At the DFT-HSE06 level, Be on B's site next to N on B's site in h-BN [P63/mmc] (at the measured lattice, charge 0, spin 1/2, about Cs symmetry, nucleus: B with 3 N at 1.43 to 1.48 Å, 2.47 Å from the atom with the most spin) (remark: in a test radical the isotropic part was over 25% off the all-electron value) shows a ¹¹B isotropic HFCC of -3.05 MHz and a dipolar hyperfine coupling T of ¹¹B (A∥ = a_iso + 2T) of 0.70 MHz.